When Cu1 Ti1 Zr1 (P4/nmm) is calculated with r2SCAN, the volume is 17 Å^3/atom.
When ordered Cd0.25Zn0.75Te (P-4m2) is calculated with HSE06, the calculated largest gap near E_F is 1.953 eV and the calculated HOMO-LUMO energy gap ΔE_HL is 1.953 eV.
We ran HSE06 on a neutral V vacancy in K2BaMnV2O8 (P-3m1) (28-atom cell) and found that its calculated largest gap near E_F is 1.705 eV, its calculated HOMO-LUMO energy gap ΔE_HL is 0.000 eV and its total magnetization of the cell is 5 Bohr magnetons.
We ran LDA on Bi1 S18 Sb3 Si6 (P3) (remark: doubtful: it includes the strain energy of another functional's geometry) and found that its ΔE_f is -0.5 eV/atom.
We ran HSE06+D3(BJ) on Cu substituting for Zn in Mg2SnZnO4 (Pmm2) (1 in 4) (remark: doubtful) and found that its calculated largest gap near E_F is 0.679 eV.
When PuB2C (R-3m) is calculated with PBEsol, the volume is 11 Å^3/atom.
When LiAgPb2Cl6 (R3) is calculated with AM05, the calculated largest gap near E_F is 3.291 eV and the calculated HOMO-LUMO energy gap ΔE_HL is 3.291 eV.
We ran r2SCAN on Nb_{Ti} in Ga1 Ir4 Ti1 Zn2 (P4/mmm) (1 in 4) and found that its energy of substitution is 0.9 eV.
When N2 Na1 Ta1 (I-42d) is calculated with PET-MAD-S 1.6 (machine-learned potential), the bulk elastic modulus is 62 GPa.
When the (001) Ag1 Ba1 Mg1 surface (Pnma) (17.9 Å film) is calculated with MACE-MPA-0 (machine-learned potential), the E_surf is 0.4 J/m2.
We ran PBEsol on Sn_{As}⁰ in As1 Li1 Sn1 (R-3m) (24-atom cell, from the pure elements) (remark: doubtful) and found that its defect formation enthalpy ΔH_f is 0.9 eV.
When Ba6Au3As2P (Immm) is calculated with PET-OMat-S+D3(BJ) (machine-learned potential), the aggregate shear-wave velocity V_S is 1.720 km/s and the Debye temperature from elastic constants is 181.7 K.
We ran PBEsol on a neutral Ga-on-In antisite in CdInGaSe2Te2 (C2) (35-atom cell, from the pure elements) and found that its defect formation enthalpy ΔH_f is -0.1 eV.
We ran PBEsol on the (11-20) surface of YSc2S3 (P-3m1) (5.6 Å film) and found that its work function φ is 2.8 eV.
When the (101) In2 Ir1 surface (I4/mcm) (6.4 Å film) is calculated with HSE06, the DOS within ~0.2 eV of E_F is 0.392 states/eV per atom.
We ran r2SCAN+SOC on Si_{Sb} (site 3 of 3) in Al1 As4 Ga6 Sb3 (Cm) (1 in 9) (remark: doubtful: it includes the strain energy of another functional's geometry) and found that its energy of substitution is 0.7 eV.